Calculated properties

compound, space group, functional, net spin moment [μB/atom]
orthorhombic La5CoGa2, "Pbam, no. 55", r²SCAN, 0.00
monoclinic LiCd3InS5, "Pm, no. 6", r²SCAN+rVV10, 0.00
orthorhombic V2Tc, "Cmmm, no. 65", r²SCAN, 0.00
hexagonal Hf2Ta6B6C5, "P-6m2, no. 187", r²SCAN, 0.00
rhombohedral NiBe3Zn2, "R-3m, no. 166", r²SCAN, 0.00
orthorhombic Sr3AlSb2P, "Cmce, no. 64", r²SCAN+rVV10, 0.00
triclinic Cs12Ag6Bi5AuCl36, "P-1, no. 2", HSEsol, 0.00
rhombohedral TiW7Si13N28, "R3, no. 146", r²SCAN, 0.00